Calculated properties

TASK run on Cl on S's site near the interface of amorphous HfO2 on monolayer MoS2, 1.3 Å into the monolayer MoS2 from interface 1 (remark: one site in one model; includes a wider rearrangement of the stack; the same calculation in HSE06 missed its lab check) finished: E(+1/0) − Ev, 1L-MoS2 = 1.60 eV
HSE06+D3(BJ) run on an O dangling bond (backed by two Al) near the interface of amorphous Al2O3 on monolayer MoS2, 1.8 Å into the amorphous Al2O3 from interface 1 (remark: one site in one model; the glass itself may hold the carrier; this method missed its lab check) finished: E(0/-1) − Ev, 1L-MoS2 = 0.05 eV
TASK run on S vacancy near the a-SiO2/monolayer-MoS2 interface, 1.5 Å into the monolayer MoS2 from interface 2, at a site bonded to 3 Mo (remark: one site in one model; one charge is only metastable; the defect moves or rebonds away from this site; includes a wider rearrangement of the stack; not converged with the cell's size; the same calculation in HSE06 missed its lab check) finished: E(+2/+1) − Ev, 1L-MoS2 = -1.63 eV
HISS run on interstitial H near the interface of h-BN on monolayer MoS2, 3.6 Å into the h-BN from interface 2, bonded to 1 N at charge +1, bonded to 2 B at charge -1 (remark: one site in one model; a metastable level in HSE06; not converged with the cell's size; the same calculation in HSE06 missed its lab check) finished: E(0/-1) − Ev, 1L-MoS2 = 2.13 eV